DFT results

At the DFT (LDA) level, Ga₂InYO₆ (No. 146) shows a harmonic mean of the directional hole effective masses of 1.791 m_0.
At the DFT (PBEsol) level, LuScSi2O7 (C2) (+1.6% biaxial strain in the (010) plane) (remark: doubtful) shows a harmonic mean of the directional hole effective masses of 2.117 m_0.
According to GLLB-SC, Y2PF3 (Cmmm) (remark: doubtful) has a harmonic mean of the directional hole effective masses of 3.199 m_0.
According to RPBE+D3, zinc-blende cadmium sulphide (No. 216) (+1.5% biaxial strain in the (111) plane) has a harmonic mean of the directional hole effective masses of 0.348 m_0. Measurements on unstrained CdS (wurtzite, zincblende) find a hole mass of 0.8 m_e (300 K).
At the vdW-DF2 level, PbCu₂O₂ (No. 15) (remark: doubtful) shows a harmonic mean of the directional hole effective masses of 1.712 m_0.
At the DFT (PBE) level, a two-dimensional crystal of WCu₂S₂Se₂ (-0.8% biaxial strain in its plane) shows a harmonic mean of the directional hole effective masses of 0.505 m_0.
According to DFT (r2SCAN), TiPbCaSrO₆ (No. 82) (remark: doubtful) has a harmonic mean of the directional hole effective masses of 1.741 m_0.
At the DFT (PBE) level, cerussite (lead carbonate) (+1% biaxial strain in the (001) plane) (remark: doubtful) shows a harmonic mean of the directional hole effective masses of 3.262 m_0.